Calculated properties

Crystal & Case & Functional & Remark & Result \\
\hline
freestanding (101)-oriented HfO₂ thin film 8 cation layers thick, cut from the ferroelectric orthorhombic Pca2_1 phase & polar c axis, 1 O replaced by N on the positive surface and as many H⁺ adsorbed on the negative surface per 36 Å² cell & LDA on r2SCAN+rVV10 geometries & not checked against measurements; the bare film is only metastable & energy change relative to the clean slab per surface charge pair added, with NH₃ uptake and H₂O release (negative if favourable) -0.036 eV \\
freestanding (001)-oriented Hf₀.₅Zr₀.₅O₂ thin film 6 cation layers thick, cut from the ferroelectric orthorhombic Pca2_1 phase & polar axis c, Hf and Zr in alternate planes, with 1 × (O replaced by NH) on each face per 26 Å² cell, faces named by its polarization as cut & HSE06 on r2SCAN+rVV10 geometries & not checked against measurements; the film left that phase as it relaxed, and what it became depends on the search; rough, as the bare film leaves this phase & formation energy per NH replacing one O of the pristine slab, using NH₃ and producing H₂O (negative if favorable) 1.097 eV \\
freestanding (011)-oriented ZrO₂ thin film 12 cation layers thick, cut from the ferroelectric orthorhombic Pca2_1 phase & polarization along the c axis, (1×2) surface cell, 1 O²⁻ added to the positive side and 1 removed from the negative side per 76 Å² & r2SCAN+rVV10 & not checked against measurements; the bare film is only metastable & energy change relative to the bare film per pair of surface charges added (negative = favorable) -3.420 eV; IP − IP_bare (each from the bulk valence band edge and averaged over both faces) -0.16 eV \\